r²SCAN predicts that Ti2RhPd2 (space group Cmcm) (remark: elastically unstable) has a mass density of 9.08 g/cc.
HSE06 predicts that YNpO$_{4}$(OH)$_{2}$ (space group P$\bar{1}$) has a computed minimum vertical gap between the valence and conduction bands of 3.16 eV, a computed band-gap energy (incl. SOC) of 2.89 eV and a computed lowest direct bandgap including spin-orbit interaction of 2.92 eV.